r²SCAN+D3(BJ)-ATM gives a neutral Cd vacancy defect (v(Cd)) (site 4 of 6) in Cd6 S1 Te5 (space group P3m1) (36-atom supercell, elemental reference states) (remark: doubtful: it includes the strain energy of another functional's geometry) a defect formation energy of 2.91 eV. r²SCAN+rVV10 gives a neutral Na vacancy defect (v(Na)) (site 2 of 2) in Mn1 Na2 Se4 Sn1 (space group I-4) (32-atom supercell, elemental reference states) (remark: doubtful: it includes the strain energy of another functional's geometry) a defect formation energy of 3.09 eV. HSE06 gives a neutral Sr vacancy defect (v(Sr)) in Mg1 Rh4 Sr1 (space group F-43m) (24-atom supercell, elemental reference states) (remark: doubtful: it includes the strain energy of another functional's geometry) a defect formation energy of 2.49 eV. PET-OMat-S (machine-learned potential) predicts that a neutral Si vacancy in CaRuFeSi2 (space group I-4m2) (25-atom cell, from the pure elements) has a defect formation energy of 3.19 eV. r2SCAN gives a neutral V-on-Pt antisite (site 2 of 3) in VPt5Ni6 (space group Immm) (36-atom cell, from the pure elements) a defect formation energy of -1.10 eV. r²SCAN+D3(BJ)-ATM predicts that a neutral Pt vacancy (site 3 of 4) in VPt4SSe9 (space group P3m1) (45-atom cell, from the pure elements) (remark: doubtful: it includes the strain energy of another functional's geometry) has a defect formation energy of 3.46 eV. SevenNet-0 (machine-learned potential) gives a neutral Nb-on-Zr antisite (site 1 of 3) in Zr3Nb3C2N4 (space group P4mm) (48-atom cell, from the pure elements) a defect formation energy of 1.31 eV. r²SCAN+rVV10 gives a neutral S vacancy defect (v(S)) (site 2 of 4) in Nb2 Re1 S8 Ta1 (space group Imm2) (24-atom supercell, elemental reference states) a defect formation energy of 2.71 eV. PBEsol predicts that neutral antisite Au on the Nb sublattice (Au(Nb)) (next to 14 Nb) in Au2 Nb5 (space group I4/mmm) (supercell size: 35 atoms, chemical potential limit: Au-rich) has a defect formation energy of 0.05 eV. LDA gives a neutral Zr vacancy defect (Va(Zr)) in Ni3 V1 Zr2 (space group R-3m) (24-atom supercell, elemental reference states) (remark: doubtful: it includes the strain energy of another functional's geometry) a defect formation energy of 2.95 eV. r²SCAN+SOC gives a neutral P interstitial (Pᵢ) in As1 La6 P2 Te3 (space group P-1) (36-atom supercell, elemental reference states) (remark: doubtful: it includes the strain energy of another functional's geometry) a defect formation energy of 1.31 eV. r2SCAN predicts that a neutral H interstitial in K2RuBr6 (space group C2/m) (36-atom cell, from the pure elements) has a defect formation energy of 0.27 eV. r²SCAN+rVV10 gives a neutral Co-on-Si antisite in CoTi2Si2 (space group P4/mbm) (30-atom cell, from the pure elements) a defect formation energy of 2.16 eV. r2SCAN gives neutral antisite Zn on the Rh sublattice (Zn(Rh)) in Cu1 O4 Rh1 Zn1 (space group Imma) (28-atom supercell, elemental reference states) (remark: doubtful: two programs disagree under PBEsol) a defect formation energy of -0.11 eV. r2SCAN gives neutral antisite Ag on the Al sublattice (Ag(Al)) in Ag2 Al1 Zn5 (space group I4/mmm) (32-atom supercell, elemental reference states) a defect formation energy of -0.38 eV. GAM gives a neutral Te vacancy defect (v(Te)) (site 4 of 8) in ordered Hg₀.₆₂₅Zn₀.₃₇₅Te (space group P1) (32-atom supercell, elemental reference states) (remark: doubtful: it includes the strain energy of another functional's geometry) a defect formation energy of 0.34 eV. HSE06 predicts that a neutral Te vacancy (site 2 of 2) in MoSeTe (space group P-3m1) (36-atom cell, from the pure elements) (remark: doubtful: it includes the strain energy of another functional's geometry) has a defect formation energy of 2.41 eV. PET-MAD-S 1.6 (machine-learned potential) gives a neutral Zr vacancy (site 3 of 3) in Zr5S8 (space group C2/m) (26-atom cell, Zr-rich) a defect formation energy of 3.28 eV. MACE-MPA-0 (machine-learned potential) predicts that a neutral Mo vacancy (8-fold site) in Ta4Mo3Ir (space group Pmmm) (32-atom cell, from the pure elements) has a defect formation energy of 3.20 eV. r2SCAN gives a neutral Mg vacancy in MgPb2Se3 (space group P-3m1) (48-atom cell, from the pure elements) a defect formation energy of 3.65 eV. rVV10 predicts that a neutral Se vacancy defect (v(Se)) (site 1 of 8) in Nb1 Se8 Ta1 W2 (space group P3m1) (36-atom supercell, elemental reference states) has a defect formation energy of 2.34 eV. HSE06 predicts that a neutral N vacancy defect (v(N)) (next to 1 Hf, 2 Nb and 3 Ti) in Hf1 N8 Nb2 Ti5 (space group I4/mmm) (32-atom supercell, elemental reference states) (remark: doubtful: it includes the strain energy of another functional's geometry) has a defect formation energy of 2.17 eV. vdW-DF-cx predicts that neutral antisite Te on the Se sublattice (Te(Se)) in ordered SnSe₀.₂₅Te₀.₇₅ (space group P2/c) (32-atom supercell, elemental reference states) (remark: doubtful: it includes the strain energy of another functional's geometry) has a defect formation energy of 0.41 eV. PBEsol predicts that a neutral Sn vacancy defect (v(Sn)) (site 1 of 3) in ordered Sn₀.₃Ge₀.₁Si₀.₆ (space group Cm) (30-atom supercell, elemental reference states) (remark: doubtful) has a defect formation energy of 2.87 eV.